Simulation summary

Al1 Ca8 In2 (Immm, #71) was studied in DFT-r2SCAN, where its local magnetic moment on Al equals -0.03 μ_B. C6H8O6U (P-1) was studied in r2SCAN+rVV10, where its stiffness coefficient c24 equals 6.6 GPa, its stiffness coefficient c25 equals 1.5 GPa, its stiffness coefficient c26 equals 27.0 GPa, its stiffness coefficient c34 equals 1.5 GPa, its stiffness coefficient c35 equals 1.9 GPa and its stiffness coefficient c36 equals 2.2 GPa. C17H17N3O4 (P1, #1) was studied in r2SCAN+rVV10, where its mean Bader basin volume V_Bader of C equals 9.6 Å3, its mean Bader basin volume V_Bader of H equals 5.1 Å3, its mean Bader basin volume V_Bader of O equals 17.0 Å3 and its mean Bader basin volume V_Bader of N equals 12.4 Å3. O8 S2 Te1 (C2/m, #12) was studied in DFT-HSE06, where its calculated energy gap equals 3.10 eV. O5 Si1 V1 Zn1 (P-1, #2) was studied in r2SCAN+U, where its hole effective mass along a direction 12° from [1−11] equals 2.6 m_0, its hole effective mass along a direction 10° from [1−1−1] equals 5.7 m_0 and its hole effective mass along a direction 28° from [111] equals 7.8 m_0. C16H17N3O3 (P-1) was studied in r2SCAN+rVV10, where its C 2p orbital occupancy per atom equals 2.9, its centre of gravity of the occupied C 2p states with respect to the top of the valence band equals -4.34 eV, its H 1s orbital occupancy per atom equals 0.7, its centre of gravity of the occupied H 1s states with respect to the top of the valence band equals -5.20 eV, its O 2p orbital occupancy per atom equals 4.4 and its centre of gravity of the occupied O 2p states with respect to the top of the valence band equals -3.45 eV. Ga1 Mg3 Pd1 (Pmmn, #59) was studied in DFT-r2SCAN, where its CIELAB lightness L* equals 87, its color coordinate a* equals 0.00, its color parameter b* equals -2 and its CIE 1976 a,b chroma equals 2. Li3 Ra1 Sb2 (C2/m, #12) was studied in r2SCAN+rVV10, where its m_e* equals 0.50 m_0. B2 Na2 O5 Zn1 (C2/c, #15) was studied in DFT-r2SCAN, where its VB1–VB2 splitting equals 0.00 eV. Within DFT-r2SCAN, Ga2 Y3 Zn4 (C2/m, #12) is found to have a CIELAB lightness L* of 73, a color coordinate a* of 8, a color parameter b* of 11 and a CIE 1976 a,b chroma of 13. Br1 K1 O4 (Pnma, #62) was studied in DFT-r2SCAN, where its m_e* equals 0.84 m_0. Within r2SCAN+rVV10, K2 Np1 S4 Sc1 (P2/m, #10) is found to have an E_VBM − E_VBM(opposite spin) of 2.23 eV and an opposite-spin conduction band edge above the CBM of 0.23 eV. Al3 Cu2 Pd1 Sc2 Zr1 (Amm2, #38) was studied in DFT-r2SCAN, where its volume-normalized absorption cross section of a small nanosphere in water (400–700 nm) equals 17 μm²/μm³ and its volume-normalized absorption cross section of a small nanosphere in water (700–1350 nm) equals 7.1 μm²/μm³. Within DFT-r2SCAN, Au1 Pd1 Zr4 (Cmmm, #65) is found to have a real relative permittivity (n² − k²) at 633 nm of -5.2 and an imaginary part of the dielectric function at 633 nm of 33. Within DFT-r2SCAN, As2 O8 Pb1 Pu1 (C2/m, #12) is found to have a mean Bader basin volume V_Bader of Pb of 22.8 Å3, a mean Bader basin volume V_Bader of Pu of 16.4 Å3, a mean Bader basin volume V_Bader of As of 8.1 Å3 and a mean Bader basin volume V_Bader of O of 16.8 Å3. Within DFT-r2SCAN, B2 Nb1 Ni1 (Pnma, #62) is found to have a stiffness coefficient c11 of 511 GPa, a stiffness coefficient c12 of 200 GPa, a stiffness coefficient c13 of 129 GPa, a stiffness coefficient c22 of 503 GPa, a stiffness coefficient c23 of 173 GPa and a stiffness coefficient c33 of 556 GPa. Within DFT-HSE06, O8 Sr1 Ti4 (C2/m, #12) is found to have a calculated direct band gap of 1.62 eV. Ba4 La1 Nb3 O15 Ti1 (P3m1, #156) was studied in r2SCAN shifted to the HSE06 gap, where its n(E ⊥ c) at 589 nm equals 2.26 and its c-axis refractive index at 589 nm equals 2.16. Br6 Mg1 Rb1 V1 (C2, #5) was studied in r2SCAN+U+rVV10 shifted to the HSE06 gap, where its refractive index at 17° from [001] at a wavelength of 589 nm equals 1.82, its refractive index along the b axis at 589 nm equals 1.86 and its n (λ = 589 nm, E at 17° to a) equals 1.87. Ti4V2N3S3 (C2/c) was studied in DFT-r2SCAN, where its calculated energy gap equals 0.00 eV. Within r2SCAN+rVV10, C36H30Ge2O2 (P-1, #2) is found to have an energy above the convex hull of 232 meV atom⁻¹, an atomization energy per atom of 5.15 eV/atom and a density ρ of 1.46 g/cm³. Within DFT-r2SCAN, Ga1 Pd1 Rh1 Zr1 (I-4m2, #119) is found to have a bare intraband plasma frequency ħω_p of 1.76 eV, a smallest principal Drude plasma energy ħω_p of 1.58 eV, a lowest volume plasmon energy E_p of 14.22 eV, an absorptance averaged over the solar spectrum in the opaque limit of 47 %, a daylight transmission at 10 nm thickness of 17 % and a width of the photon-energy range with hyperbolic dispersion of 0.00 eV. Within DFT-r2SCAN, Al4 H2 Li1 Na1 O12 Si2 (C2, #5) is found to have a m_e* of 0.47 m_0. Ba2 Mn1 Nb1 O6 (C2/c, #15) was studied in r2SCAN+U, where its calculated direct band gap equals 1.22 eV. Au1 Pd2 Sr1 (R-3m, #166) was studied in DFT-r2SCAN, where its ε_2 at 0.5 eV excluding the intraband (Drude) term equals 36, its ε_2 at 0.75 eV excluding the intraband (Drude) term equals 25, its ε_2 at 1 eV excluding the intraband (Drude) term equals 23, its ε_2 at 1.25 eV excluding the intraband (Drude) term equals 32, its ε_2 at 1.5 eV excluding the intraband (Drude) term equals 29 and its ε_2 at 2 eV excluding the intraband (Drude) term equals 21. Within r2SCAN+rVV10, defect chalcopyrite HgIn2Te4 (I-4, #82) is found to have a compression modulus of 29 GPa. Experiment gives HgIn2Te4 (defect stannite, I-42m) a bulk modulus of 29.9 GPa (single crystal, 77 K, ultrasonic). Ge1 S3 Y1 (P21/c, #14) was studied in r2SCAN + SOC, where its SOC-induced valence-band spin splitting equals 0.00 meV, its α (VB spin splitting) equals 0.00 eV Å, its conduction-band spin splitting Δ_c equals 0.00 meV and its spin-splitting coefficient α for conduction electrons equals 0.00 eV Å. Li1 Se2 Sn1 Tl1 (C2/m, #12) was studied in r2SCAN+rVV10, where its m_e* equals 0.31 m_0. Y2InAs (R-3m) was studied in r2SCAN+rVV10, where its mean Bader basin volume V_Bader of Y equals 17.2 Å3, its mean Bader basin volume V_Bader of In equals 41.1 Å3 and its mean Bader basin volume V_Bader of As equals 32.5 Å3. Within r2SCAN+rVV10, Al2 Bi4 Sr3 (C2/c, #15) is found to have a mean Bader basin volume V_Bader of Sr of 22.1 Å3, a mean Bader basin volume V_Bader of Al of 13.3 Å3 and a mean Bader basin volume V_Bader of Bi of 53.8 Å3. Br2 Cl2 Mn1 Rb2 (Immm, #71) was studied in r2SCAN+U+rVV10, where its m_e* equals 0.82 m_0. Ni1 Rh3 (I4/mmm, #139) was studied in DFT-r2SCAN, where its Bader partial charge averaged over Ni sites equals 0.25 e and its Bader partial charge averaged over Rh sites equals -0.08 e.